[r²SCAN+rVV10] Pt(111)/wz-Al0.67Sc0.33N(0001)/Pt(111) heterostructure under short-circuit conditions, 8 cation planes thick, ordered alloy with zigzag chains of the rarer cation, at +2% biaxial strain, fcc Pt strained to fit the film, abrupt single-domain model, at the interface that the polarization points toward (remark: not checked against measurements): 2D density of N(film)···Pt(electrode) close contacts = 3.5 per nm², shortest N(film)–Pt(electrode) distance = 2.47 Å, average N–Pt contact length (N in the film, Pt in the electrode) = 2.47 Å, 2D density of Al(film)···Pt(electrode) close contacts = 13.9 per nm², shortest Al(film)–Pt(electrode) distance = 2.51 Å, average Al–Pt contact length (Al in the film, Pt in the electrode) = 2.70 Å